(110) Cu8Cr surface [I4/mmm, #139], film thickness 10.8 Å by hybrid DFT (HSE06) => D(E) averaged from about 0.2 eV below to about 0.2 eV above EF 0.253 states/eV per atom, spin polarisation of the electronic states near the Fermi level -11.28 %
(100) NiCo2TiSi2 surface [Pmn21, #31], film thickness 7.2 Å by DFT (LDA) => D(E) averaged from about 0.2 eV below to about 0.2 eV above EF 0.777 states/eV per atom
Sn5Pt2, (10-11) slab, t ≈ 8 Å, outermost Sn atoms replaced with Ge by hybrid DFT (HSE06) (remark: doubtful) => D(E) averaged from about 0.2 eV below to about 0.2 eV above EF 0.390 states/eV per atom
(110) Mn3V2Ta surface [P4/mmm, #123], film thickness 8.2 Å by DFT (r2SCAN) (remark: doubtful) => D(E) averaged from about 0.2 eV below to about 0.2 eV above EF 0.645 states/eV per atom, spin polarisation of the electronic states near the Fermi level -22.18 %, largest local magnetic moment (spin contribution) 3.252 μ_B